Calculated properties

ZrVN2 (P-3m1, trigonal) by DFT (PBEsol) -> DOS near EF (about ±0.2 eV) 0.702 states/eV per atom, avg. Fermi velocity vF 3.144 10⁵ m/s, degree of spin polarisation around EF 4.96 %, maximum site-projected spin moment 0.135 μB
Fe4Co3Ni (Cmmm, orthorhombic) by WC -> DOS near EF (about ±0.2 eV) 1.003 states/eV per atom, degree of spin polarisation around EF -70.60 %, maximum site-projected spin moment 2.689 μB
ordered Si0.5Sn0.5 (P6_3mc, hexagonal) by CHGNet 0.3.0 (machine-learned potential) -> volume per atom 27.8 Å³ per atom
ordered W0.25Mo0.75S2 (Pmm2, orthorhombic), +2% equibiaxial strain in (010) by PBE+D3(BJ) -> length of lattice vector a 3.212 Å, b-axis length 12.01 Å, unit-cell edge length c 5.565 Å, calculated density 5.634 g/cc, average distance from each atom to its closest neighbor 2.414 Å, shortest Mo nearest-neighbour distance 2.413 Å
AgMg2GaSe4 (Pmn2_1, orthorhombic), (010) biaxial strain, ε∥ = +3.6%, ε⊥ = 0 by HSE06@PBE -> theoretical minimum vertical band gap 2.176 eV
Mg2CdZnO4 (P4/mmm, tetragonal), (100) biaxial strain, ε∥ = -1.5%, ε⊥ = 0 by HSE06@PBE -> theoretical minimum vertical band gap 3.800 eV
zinc tin nitride (P3m1, trigonal) by DFT (PBEsol) -> E_f 0.04 eV/atom
CrGaS2Cl2 (Pmm2, orthorhombic) by DFT-LDA -> maximum site-projected spin moment 2.671 μB
ordered In0.75Ga0.25As (Cm, monoclinic) by r2SCAN meta-GGA -> volume per atom 27.0 Å³ per atom
IrAgCuIn (Pmmm, orthorhombic) by r2SCAN meta-GGA -> theoretical band-gap energy 0.00 eV
TiHf2C2N (P3m1, trigonal) by DFT (PBEsol) -> ρλ along the c-axis 20.15 10⁻¹⁶ Ω m²
CaSbI (Fmmm, orthorhombic) by PET-OMat-S (machine-learned potential) -> E_f -0.89 eV/atom